CsRbBr$_{2}$F$_{2}$ (I4mm), (100) surface plane, 6.2 Å thick layer | DFT (PBEsol) | surface energy 0.29 J/m2
HgGa4Sb4Te (R3m), (11-20) surface, 4.4 Å film | HSE06 hybrid DFT | surface energy 0.33 J/m2
Au$_{2}$SnBi (Pmmn), (100) surface plane, 11.0 Å thick layer | HSE06 hybrid DFT (remark: doubtful: it includes the strain energy of another functional's geometry) | surface energy 0.60 J/m2
Hf5Ru4Zn (P4/mmm), (101) surface, 12.6 Å film | r2SCAN meta-GGA | surface energy 2.79 J/m2